First-principles data

At the DFT-r2SCAN level, Ir5Sn6Bi in I4mm shows an atomic volume of 20.3 Å³/atom.